Relaxed structures from a DFT study of these cases:
- Si on Ga's site with added H near the interface of Si3N4 on the polar faces of GaN
- Si on Ga's site near the interface of Si3N4 on the polar faces of GaN

They can include metastable forms and reference structures, such as a clean host or a free molecule. Learned potentials proposed many of the starting structures, and made any amorphous part.

A periodic cell (Ga74H22N146Si51), relaxed in HSE06:
293
Lattice="11.4786 0 0 -0.4415 11.4701 0 -0.2932 -0.2245 23.9293" pbc="T T T"
H 7.253 10.293 0.023
N 10.161 1.233 0.446
N 0.029 6.631 0.536
N 9.186 4.407 0.688
N 6.993 1.971 0.81
N 3.835 2.719 0.838
N 0.756 3.574 0.841
N 6.123 4.984 0.762
N 2.165 8.855 0.847
N 10.542 9.641 0.776
N 4.3 11.088 0.774
N 1.683 0.441 0.861
N 3.044 5.785 0.904
N 8.298 7.354 0.916
N 5.263 8.078 0.902
N 7.418 10.402 1.011
Ga 8.739 2.499 1.254
Ga 10.13 7.841 1.321
Ga 9.234 10.972 1.317
Ga 6.527 0.274 1.439
Ga 0.399 1.688 1.367
Ga 5.688 3.175 1.409
Ga 10.95 4.887 1.429
Ga 4.746 6.265 1.426
Ga 1.765 7.033 1.39
Ga 0.844 10.188 1.388
Ga 3.375 0.905 1.454
Ga 2.577 4.085 1.474
Ga 7.84 5.558 1.451
Ga 3.918 9.339 1.498
Ga 6.999 8.612 1.562
N 0.349 1.752 3.346
N 8.799 2.496 3.272
N 10.099 7.85 3.275
N 9.229 10.928 3.298
N 6.527 0.198 3.387
N 3.474 0.951 3.406
N 5.648 3.262 3.37
N 2.562 4.004 3.416
N 10.961 4.856 3.36
N 7.869 5.538 3.371
N 4.805 6.32 3.397
N 1.662 7.093 3.384
N 3.917 9.362 3.416
N 0.824 10.128 3.359
N 7.013 8.602 3.466
Ga 10.544 9.628 3.949
Ga 1.679 0.459 3.983
Ga 10.091 1.224 4.004
Ga 7.009 1.995 3.954
Ga 3.895 2.738 4.031
Ga 0.792 3.522 4.008
Ga 9.206 4.258 3.982
Ga 6.094 5.03 4.02
Ga 3.008 5.813 3.99
Ga 8.367 7.318 3.989
Ga 2.129 8.866 4.027
Ga 7.451 10.43 3.992
Ga -0.094 6.638 4.062
Ga 5.24 8.084 4.071
Ga 4.344 11.159 4.056
N 7.002 1.994 5.927
N 9.212 4.246 5.932
N 8.444 7.293 5.931
N 10.585 9.539 5.91
N 7.426 10.438 5.921
N 1.675 0.461 5.959
N 10.093 1.175 5.965
N 3.891 2.751 5.981
N 0.782 3.548 5.964
N 6.108 5.042 5.962
N 2.981 5.827 5.957
N -0.231 6.74 6.045
N 5.268 8.094 6.003
N 2.158 8.877 5.972
N 4.335 11.163 5.998
Ga 6.553 0.214 6.588
Ga 3.44 0.967 6.62
Ga 0.363 1.739 6.623
Ga 8.769 2.459 6.585
Ga 5.669 3.247 6.59
Ga 2.562 4.035 6.603
Ga 10.944 4.84 6.6
Ga 7.892 5.524 6.554
Ga 4.77 6.312 6.6
Ga 1.658 7.117 6.603
Ga 7.08 8.636 6.594
Ga 3.925 9.365 6.614
Ga 0.836 10.141 6.609
Ga 9.207 10.822 6.626
Si 9.939 8.027 6.673
H 8.862 9.044 7.249
N 8.761 2.491 8.539
N 5.67 3.232 8.542
N 10.996 4.775 8.547
N 7.885 5.561 8.492
N 4.788 6.279 8.547
N 1.73 7.082 8.54
N 10.162 7.843 8.469
N 6.974 8.608 8.547
N 6.553 0.187 8.555
N 3.448 0.96 8.576
N 0.394 1.725 8.595
N 2.579 4.013 8.56
N 3.894 9.352 8.554
N 0.817 10.137 8.582
N 9.227 10.925 8.598
Ga 9.206 4.292 9.128
Ga -0.027 6.57 9.134
Ga 8.339 7.351 9.108
Ga 5.225 8.07 9.15
Ga 10.094 1.233 9.203
Ga 6.996 1.971 9.185
Ga 3.9 2.745 9.213
Ga 0.839 3.504 9.239
Ga 6.131 5.013 9.152
Ga 3.02 5.792 9.199
Ga 2.138 8.854 9.221
Ga 7.448 10.387 9.185
Ga 4.325 11.135 9.174
Ga 1.707 0.435 9.275
Ga 10.547 9.67 9.27
N 8.36 7.372 11.021
N 10.07 1.243 11.144
N 9.203 4.333 11.052
N 6.148 4.979 11.105
N 3.009 5.796 11.146
N -0.055 6.628 11.054
N 5.245 8.035 11.087
N 4.284 11.085 11.112
N 6.996 1.956 11.155
N 3.9 2.751 11.169
N 0.833 3.523 11.236
N 2.149 8.826 11.178
N 7.431 10.387 11.159
N 1.719 0.418 11.256
N 10.558 9.727 11.301
Ga 6.48 0.152 11.717
Ga 8.776 2.559 11.7
Ga 10.965 4.86 11.651
Ga 7.879 5.617 11.71
Ga 4.801 6.241 11.71
Ga 10.099 7.886 11.734
Ga 7.003 8.576 11.697
Ga 0.36 1.708 11.849
Ga 5.67 3.211 11.771
Ga 1.679 7.046 11.816
Ga 3.935 9.274 11.75
Ga 3.492 0.955 11.857
Ga 2.609 4.046 11.922
Ga 9.131 10.994 11.85
Ga 0.933 10.098 12.001
H 3.738 1.105 13.441
H 0.231 1.515 13.393
N 6.11 0.009 13.553
N 8.948 2.946 13.551
N 10.801 5.192 13.585
N 8.091 5.768 13.625
N 5.02 6.084 13.605
N 9.996 7.809 13.629
N 6.985 8.265 13.589
N 1.399 7.125 13.739
N 4.058 8.668 13.743
N 2.951 4.271 13.801
N 9.028 -0.004 13.939
N 5.578 3.122 13.873
H -0.012 4.529 14.008
N 1.565 9.808 13.959
H 6.547 3.375 14.09
Si 9.159 4.567 14.077
Si 8.401 7.407 14.148
H 4.266 9.6 14.129
Si 5.496 7.595 14.191
Si -0.219 6.828 14.264
Si 4.554 4.635 14.362
H 0.458 2.652 14.465
Si 2.382 8.332 14.481
H 9.325 10.971 14.487
Si 5.613 1.333 14.587
Si 6.964 11.178 14.623
Si 8.845 1.711 14.714
N 0.559 3.395 15.159
N 7.265 1.371 15.289
Si 2.18 3.906 15.273
Si 0.9 10.592 15.254
N 1.528 0.798 15.511
N 9.211 4.322 15.743
N 10.678 10.644 15.678
N 3.37 2.737 15.849
N 4.663 0.463 15.904
N 10.108 1.833 15.908
N 5.694 7.642 15.903
N 8.468 7.849 15.855
N 6.591 10.169 15.926
N -0.391 6.779 16.013
N 4.702 4.825 16.092
Si 10.619 3.457 16.172
N 2.806 8.036 16.17
Si -0.093 0.8 16.283
Si 3.027 1.175 16.281
H 9.051 5.108 16.356
N 1.95 5.25 16.404
Si 7.038 8.582 16.436
Si 9.805 7.576 16.897
Si 4.378 7.924 16.898
N 1.29 10.02 16.894
Si 5.275 10.862 16.917
Si 4.533 3.336 16.986
H 6.412 2.045 17.067
Si 3.444 5.389 17.205
Si 0.493 5.746 17.154
Si -0.361 10.193 17.297
N 4.247 9.573 17.52
N 11.069 4.21 17.614
Si 2.513 9.158 17.596
N 5.687 2.349 17.72
H 6.812 6.045 17.844
N 2.592 1.353 17.926
N 10.303 8.909 17.934
N -0.14 0.309 18.003
N 9.402 6.427 18.09
N 4.064 6.695 18.101
N 6.844 0.116 18.174
N 3.499 3.999 18.206
N 7.085 8.764 18.151
H 2.045 0.613 18.336
N 0.604 6.744 18.586
H 8.741 2.141 18.684
Si 7.932 5.988 18.799
Si 2.678 2.724 18.941
Si 7.368 10.358 18.875
N 9.655 2.206 19.119
Si 10.065 3.887 19.052
Si 5.901 1.274 19.153
N 8.359 4.424 19.344
N 2.112 8.843 19.331
Si 10.368 0.681 19.419
Si 10.57 6.51 19.375
N 8.979 10.67 19.495
Si 10.109 9.294 19.634
Si 6.504 8.122 19.716
Si 4.278 6.274 19.822
Si 1.605 7.262 19.934
N 4.98 -0.072 19.954
N 1.308 3.027 19.971
N 3.824 2.285 20.117
N 10.935 4.975 20.076
N 5.429 4.9 20.179
N 7.5 6.857 20.248
N 2.566 5.859 20.269
N 9.897 7.771 20.316
N 4.897 7.922 20.268
N 6.641 9.75 20.314
N 6.401 2.477 20.365
Si 7.113 4.044 20.441
N 2.141 0.318 20.505
Si 1.13 4.655 20.613
N -0.024 9.887 20.582
Si 1.721 10.061 20.572
Si 3.775 0.726 20.801
Si 4.899 3.36 20.757
Si 4.785 9.737 20.799
N 10.992 0.933 21.138
Si 1.133 1.599 21.055
H -0.382 10.699 21.098
N 0.697 7.359 21.546
Si 8.693 7.369 21.467
H 0.151 8.218 21.495
N 3.142 9.885 21.665
Si 7.263 10.089 21.912
N 8.373 0.275 22.152
N 7.364 4.301 22.178
N 0.776 4.826 22.322
N 8.199 8.739 22.319
N 4.515 3.629 22.413
N 9.547 6.023 22.36
N 5.532 10.145 22.398
H 7.57 0.818 22.487
N 4.073 0.935 22.476
Si 9.809 1.254 22.506
N 1.673 2.3 22.542
N 10.122 3.03 22.526
H 5.486 6.115 22.562
Si -0.165 6.231 22.641
Si 8.971 4.394 22.841
Si 5.783 4.718 22.94
Si 3.425 2.403 23.046
Si 0.377 3.352 23.046
Si 4.053 10.824 22.953
H 10.183 9.412 23.687
H 7.942 7.286 23.837
H 5.01 7.904 23.814
H 1.929 8.617 23.756
